Computed values

PBE0-D3(BJ)//ωB97X-D3(BJ) gives the gas-phase dissociative ionization e⁻ + Co(vtms)(CO)(NO) → Co(vtms)(CO) + NO⁺ + 2 e⁻ (vtms: vinyltrimethylsilane) (remark: not checked against measurements) a 0 K thermochemical threshold energy of 11.53 eV.

CCSD(T)//ωB97X-D3(BJ) gives the gas-phase dissociative ionization e⁻ + GaMe3(SMe2) → GaMe2(SMe2) + CH3⁺ + 2 e⁻ (remark: not checked against measurements) a 0 K thermochemical threshold energy of 13.11 eV.

B2GP-PLYP-D3(BJ)//ωB97X-D3(BJ) predicts that the gas-phase dissociative ionization e⁻ + YCl3(NMe3) → YCl2(NMe3)⁺ + Cl + 2 e⁻ (remark: not checked against measurements) has a 0 K thermochemical threshold energy of 11.11 eV.

B2GP-PLYP-D3(BJ)//ωB97X-D3(BJ) predicts that the gas-phase dissociative ionization e⁻ + CoCp(CO)(NMe3) → CoCp(CO) + NMe3⁺ + 2 e⁻ (remark: not checked against measurements; a ground state's spin is unsure; spin-contaminated) has a 0 K thermochemical threshold energy of 7.69 eV.

ωB97M-V//ωB97X-D3(BJ) gives the gas-phase dissociative ionization e⁻ + Cr(CO)5(N2) → Cr(CO)5 + N2⁺ + 2 e⁻ a 0 K thermochemical threshold energy of 16.75 eV.

PBE0-D3(BJ)//ωB97X-D3(BJ) predicts that the SeCl⁻ + NiPr2 channel of dissociative attachment to SeCl(NiPr2) in the gas phase (remark: not checked against measurements) has a 0 K thermochemical threshold energy of -0.05 eV.

ωB97M-V//ωB97X-D3(BJ) predicts that the gas-phase dissociative electron attachment e⁻ + Y(iPr-fmd)3 → Y(iPr-fmd)2 + iPr-fmd⁻ (iPr-fmd: N,N'-diisopropylformamidinato) (remark: not checked against measurements) has a 0 K thermochemical threshold energy of 3.46 eV.

ωB97M-V//ωB97X-D3(BJ) predicts that the gas-phase dissociative electron attachment e⁻ + Fe(dmbd)(CO)3 → Fe(dmbd)(CO)2⁻ + CO (dmbd: 2,3-dimethylbutadiene) (remark: not checked against measurements; the double hybrid and the other functionals disagree) has a 0 K thermochemical threshold energy of 0.17 eV.

PBE0-D3(BJ)//ωB97X-D3(BJ) gives the gas-phase dissociative ionization e⁻ + ZrPh(OMe)3 → Zr(OMe)3 + Ph⁺ + 2 e⁻ (remark: not checked against measurements) a 0 K thermochemical threshold energy of 11.64 eV.

CCSD(T)//ωB97X-D3(BJ) predicts that the gas-phase dissociative electron attachment e⁻ + La(SiMe3)Cl2 → La(SiMe3)Cl + Cl⁻ (remark: not checked against measurements) has a 0 K thermochemical threshold energy of 1.96 eV.

PBE0-D3(BJ)//ωB97X-D3(BJ) predicts that the gas-phase dissociative electron attachment e⁻ + Y(NH2)(NMe2)2 → Y(NH2)(NMe2)⁻ + NMe2 (remark: not checked against measurements) has a 0 K thermochemical threshold energy of 2.78 eV.

r2SCAN-D4//ωB97X-D3(BJ) predicts that the gas-phase dissociative electron attachment e⁻ + Hf(allyl)(NMe2)3 → Hf(NMe2)3 + allyl⁻ (remark: not checked against measurements) has a 0 K thermochemical threshold energy of 2.42 eV.

ωB97M-V//ωB97X-D3(BJ) gives the gas-phase dissociative electron attachment e⁻ + PtHMe(cod) → PtH(cod) + CH3⁻ (cod: 1,5-cyclooctadiene) (remark: not checked against measurements) a 0 K thermochemical threshold energy of 3.03 eV.

CCSD(T)//ωB97X-D3(BJ) predicts that the gas-phase dissociative electron attachment e⁻ + FeCpH(CO) → FeCpH⁻ + CO (remark: not checked against measurements; some of this molecule's thresholds have a large triples correction) has a 0 K thermochemical threshold energy of 0.30 eV.

B2GP-PLYP-D3(BJ)//ωB97X-D3(BJ) predicts that the gas-phase ion-pair formation e⁻ + PtCpMe3 → PtCpMe2⁺ + CH3⁻ + e⁻ (remark: not checked against measurements) has a 0 K thermochemical threshold energy of 9.17 eV.

PBE0-D3(BJ)//ωB97X-D3(BJ) gives the gas-phase dissociative electron attachment e⁻ + MgPhCl → MgPh + Cl⁻ (remark: not checked against measurements) a 0 K thermochemical threshold energy of 1.17 eV.

PBE0-D3(BJ)//ωB97X-D3(BJ) gives the gas-phase dissociative ionization e⁻ + BCl2(hmds) → BCl2⁺ + hmds + 2 e⁻ (hmds: bis(trimethylsilyl)amido) (remark: not checked against measurements) a 0 K thermochemical threshold energy of 12.91 eV.

PBE0-D3(BJ)//ωB97X-D3(BJ) gives the gas-phase dissociative ionization e⁻ + Fe(C6H6)(C4H6) → Fe(C6H6)⁺ + 1,3-C4H6 + 2 e⁻ (ligand: butadiene) (remark: not checked against measurements; a structure keeps a stray imaginary mode) a 0 K thermochemical threshold energy of 7.68 eV.

B2GP-PLYP-D3(BJ)//ωB97X-D3(BJ) gives the gas-phase dissociative electron attachment e⁻ + CrO2(NEtMe)2 → CrO(NEtMe)2 + O⁻ (remark: not checked against measurements; the double hybrid and the other functionals disagree; spin-contaminated) a 0 K thermochemical threshold energy of 5.38 eV.

r2SCAN-D4//ωB97X-D3(BJ) predicts that the gas-phase ion-pair formation e⁻ + GaMe2(hmds) → GaMe2⁺ + hmds⁻ + e⁻ (hmds: bis(trimethylsilyl)amido) (remark: not checked against measurements) has a 0 K thermochemical threshold energy of 7.45 eV.

r2SCAN-D4//ωB97X-D3(BJ) gives the gas-phase dissociative ionization e⁻ + NbF5(SMe2) → NbF5 + Me2S⁺ + 2 e⁻ (remark: not checked against measurements) a 0 K thermochemical threshold energy of 9.28 eV.

r2SCAN-D4//ωB97X-D3(BJ) predicts that the gas-phase dissociative electron attachment e⁻ + MnEt(CO)4 → Mn(CO)4⁻ + C2H5 (remark: not checked against measurements) has a 0 K thermochemical threshold energy of -0.02 eV.

PBE0-D3(BJ)//ωB97X-D3(BJ) gives the gas-phase dissociative ionization e⁻ + MnCp(CO)2(PH3) → MnCp(CO)(PH3) + CO⁺ + 2 e⁻ (remark: not checked against measurements; the double hybrid and the other functionals disagree; a ground state's spin is unsure) a 0 K thermochemical threshold energy of 15.91 eV.